First-principles data

TiZrPtS6 [P3m1], at 1 GPa by r2SCAN+rVV10 => calculated band gap 0.27 eV